DFT results

bare Mo(110) surface, reaction MoCl5 → MoCl5* (between the inhibitors) at a full inhibitor layer of butanal (bound by butanal → C4H7O* + ½ H2; 5.9 per nm²), less one molecule per cell,, A = 1.54 nm², P = 10 Pa | transition-state theory on r2SCAN+rVV10 (remark: not checked against measurements; each molecule is taken to wait as the bound ion; from a constrained structure, not a true saddle; the adsorbed precursor is ionized, so this holds only at about one per cell; the inhibitors move aside, over an unknown barrier; the top may be a constrained point on the way into the layer; with estimated vibrations) | log10 of the forward prefactor in s⁻¹ at 400 °C, with the adsorbed state as the initial state: 12.2 | common logarithm of the forward reaction rate coefficient (per second, from the adsorbed state) at 400 °C: 8.4
TiN(111), with a full layer of O in the places of the next N, and H on one O in three, reaction O-[C5H13O2Si]* + Hf(NMe2)4 → O-Hf(NMe2)3* + [C5H13O2Si]NMe2 (Hf(NMe2)4 = tetrakis(dimethylamido)hafnium) at a full inhibitor layer of trimethoxy(propyl)silane (bound by Si(nPr)(OMe)3 + H* → SiC5H13O2* + CH4O; 1.8 per nm²), 1.62 nm² cell, gas at 10 Pa | transition-state theory on r2SCAN+rVV10 (remark: not checked against measurements; from a constrained structure, not a true saddle; other bonds change too; with estimated vibrations) | log10 of the forward prefactor in s⁻¹ at 250 °C, with the adsorbed state as the initial state: 9.9 | common logarithm of the forward reaction rate coefficient (per second, from the adsorbed state) at 250 °C: -34.1
a-Si₃N₄ with 4.3 NH₂/nm² and 4.3 NH/nm², reaction [C2H3O2]* + Hf(OtBu)4 → OtBu* + [C2H3O2]Hf(OtBu)3 (Hf(OtBu)4 = tetrakis(tert-butoxo)hafnium) at a full inhibitor layer of acetic acid (bound by AcOH + NH2* → C2H3O2* + NH3; 4.3 per nm²), A = 1.16 nm², P = 10 Pa | transition-state theory on r2SCAN+rVV10 (remark: not checked against measurements; a higher saddle may lie on the way; crowded by its periodic images; from a constrained structure, not a true saddle; its edge-sharing tetrahedra may be unusually reactive; one patch of a glass that a learned potential made; the slab has a lower form; with estimated vibrations) | log10 of the forward prefactor in s⁻¹ at 250 °C, with the adsorbed state as the initial state: 10.0 | common logarithm of the forward reaction rate coefficient (per second, from the adsorbed state) at 250 °C: -15.5
bare Ru(0001) surface, reaction Ru(tmm)(CO)3 → Ru(tmm)(CO)2* + CO* (Ru(tmm)(CO)3 = tricarbonyl(trimethylenemethane)ruthenium) at a full inhibitor layer of pyridine (bound by pyridine → pyridine*; 2.5 per nm²), A = 1.57 nm², P = 10 Pa | transition-state theory on r2SCAN+rVV10 (remark: not checked against measurements; from a constrained structure, not a true saddle; the inhibitors move aside, over an unknown barrier; the top may be a constrained point on the way into the layer; with estimated vibrations) | log10 of the forward prefactor in s⁻¹ at 250 °C, with the adsorbed state as the initial state: 12.1 | common logarithm of the forward reaction rate coefficient (per second, from the adsorbed state) at 250 °C: -1.2